At the PET-OMat-S+D3(BJ) (machine-learned potential) level, Bi substituting for Se in Se (P3121) (1 in 27) shows a substitutional energy of -0.02 eV.
At the LDA level, the W(Mo) defect (next to 5 Ge and 4 Si) in MoGeSi (Pmn2₁) (doped with 12.5% tungsten) shows a length of lattice vector a of 3.363 angstrom, a unit cell dimension b of 6.156 angstrom, a c of 8.413 angstrom, a mean distance between the dopant and its 9 nearest neighbours of 2.617 angstrom and a change in average atomic volume of 0.072 %.
According to rev-vdW-DF2, a free-standing 2D crystal of GeBiSbTe₄ (P2/m) (1-layer-thick film) has an IP of 5.21 eV.
At the r2SCAN+rVV10 level, a (10-10) slab of NbSiC₂ (P6₃mc) (5.5 Å thin film) shows an IP of 5.21 eV.
At the LDA level, B11 ZrAg shows a density of states within about 0.2 eV of the Fermi energy of 0.563 states/eV per atom and an average Fermi velocity of 4.789 10⁵ m/s.
According to HSE06@PBE, a (1 0 0) slab of GeSi₅ (I-4m2) (d_slab = 3.9 Å, hydrogen termination) has a calculated lowest direct bandgap of 2.874 eV.
At the PBEsol level, a (10-11) slab of Sn₄As₃ (R-3m) (7.0 Å thin film) shows a calculated band gap of 0.00 eV. Experiment gives bulk Sn4As3 (laitakarite type, R-3m) a band gap of 0 eV (a metal, no gap).
At the HSE06 level, P substituting for O (site 1 of 2) in HfZrGe2O8 (I-4) (1 in 16) shows a calculated width of the largest electronic gap close to E_F of 1.236 eV, a calculated occupied-unoccupied gap of 1.033 eV, a net spin magnetic moment per cell of 1 Bohr magnetons and a highest spin magnetic moment among all atomic sites of 0.124 Bohr magnetons.